According to transition-state theory on optB88-vdW//r²SCAN+rVV10 (no better than guessing on published processes), the initial uptake of tricarbonyl(trimethylenemethane)ruthenium after the inhibitor bis(dimethylamino)dimethylsilane (100 Pa; a layer with a one-molecule gap in each cell wherever it stays, which leaves SiOCH with none) on adsorbate-free Pt(111) against model SiOCH (methylated a-SiO2, 2.8 Si-bound CH3 and 1.4 OH per square nanometre) (precursor supplied at 10 Pa) (remark: r2SCAN+rVV10 missed its lab check on sticking probabilities; first steps on ideal surfaces, not a film's selectivity; one patch of a glass that a learned potential made; the slab may have a lower form; this approach missed its lab check on selectivity; uptake on Pt(111) may be too high; uptake on SiOCH may be too low) has a log10 of the uptake rate ratio of Pt(111) to SiOCH at 150 °C of 8.2.